Calculated properties

HSE run on NaPO3 (P-1), interstitial O finished: (+1/0) level relative to the valence band maximum = 1.39 eV, (+1/0) level's depth below the conduction band minimum = 5.82 eV, (0/−1) level relative to the valence band maximum = 3.13 eV, (0/−1) level's depth below the conduction band minimum = 4.07 eV, (−1/−2) level relative to the valence band maximum = 3.18 eV, (−1/−2) level's depth below the conduction band minimum = 4.02 eV
HSE run on chalcopyrite ZnGeP2, germanium-on-zinc antisite (Ge_Zn) finished: (+2/+1) level relative to the valence band maximum = 1.19 eV, (+2/+1) level's depth below the conduction band minimum = 0.70 eV, (+1/0) level relative to the valence band maximum = 1.43 eV, (+1/0) level's depth below the conduction band minimum = 0.46 eV
r2SCAN with HSE06 band edges run on 15R-SiC (R3m, No. 160), interstitial hydrogen (H_i) finished: (+1/−1) level relative to the valence band maximum = 1.83 eV, (+1/−1) level's depth below the conduction band minimum = 1.03 eV
HSE run on Cu2CdSiTe2Se2 (Fmm2, No. 42), nickel replacing copper (Ni_Cu) finished: (+1/0) level relative to the valence band maximum = 0.25 eV, (+1/0) level's depth below the conduction band minimum = 0.93 eV
r2SCAN with HSE06 band edges run on BaAl4O7 (Pmn21, No. 31), silicon replacing aluminum (Si_Al), crystallographic site 4b, atomic coordinates (0.12, 0.68, 0.48) finished: (+1/−1) level relative to the valence band maximum = 5.70 eV, (+1/−1) level's depth below the conduction band minimum = 0.36 eV
HSE run on zincblende CdTe (F-43m, No. 216), silver–phosphorus defect pair (Ag_Cd–P_Te) (remark: the host may rearrange around Ag_Cd–P_Te(0)) finished: (+2/0) level relative to the valence band maximum = 0.19 eV, (+2/0) level's depth below the conduction band minimum = 1.32 eV, (0/−1) level relative to the valence band maximum = 0.54 eV, (0/−1) level's depth below the conduction band minimum = 0.97 eV
r2SCAN with HSE06 band edges run on trirutile-type MgTa2O6, aluminum replacing magnesium (Al_Mg) (remark: further charges may be stable) finished: (+1/0) level relative to the valence band maximum = 3.82 eV, (+1/0) level's depth below the conduction band minimum = 0.58 eV
PBE0 run on cubic In2O3, zinc–vacancy defect pair (Zn_In–v_In) (remark: the host may rearrange around Zn_In–v_In(+2); the host may rearrange around Zn_In–v_In(+1)) finished: (+2/+1) level relative to the valence band maximum = 0.81 eV
r2SCAN+rVV10 with HSE06 band edges run on Cs2Te3 (Cmc21, No. 36), arsenic replacing tellurium (As_Te), 4a (0, 0.28, 0.65) finished: (+1/0) level relative to the valence band maximum = 0.16 eV, (+1/0) level's depth below the conduction band minimum = 1.00 eV, (0/−1) level relative to the valence band maximum = 1.13 eV, (0/−1) level's depth below the conduction band minimum = 0.03 eV
r2SCAN with HSE06 band edges run on zincblende ZnS (F-43m, No. 216), zinc-on-sulfur antisite (Zn_S) finished: (+2/+1) level relative to the valence band maximum = 1.74 eV, (+2/+1) level's depth below the conduction band minimum = 1.63 eV, (+1/0) level relative to the valence band maximum = 2.06 eV, (+1/0) level's depth below the conduction band minimum = 1.31 eV
HSE run on CuAl3P2Se2 (P-4m2), Se vacancy finished: (+2/0) level relative to the valence band maximum = 0.31 eV, (+2/0) level's depth below the conduction band minimum = 1.60 eV, (0/−1) level relative to the valence band maximum = 1.07 eV, (0/−1) level's depth below the conduction band minimum = 0.83 eV, (−1/−2) level relative to the valence band maximum = 1.75 eV, (−1/−2) level's depth below the conduction band minimum = 0.16 eV
PBE0 run on HfZrO4 (Pc, No. 7), fluorine–tungsten defect pair (F_O–W_Hf), ordered alloy phase (remark: some electrons of F_O–W_Hf(-2) may be the host's own; some electrons of F_O–W_Hf(-5) may be the host's own; F_O–W_Hf(-5) may not be converged) finished: (−2/−5) level relative to the valence band maximum = 5.60 eV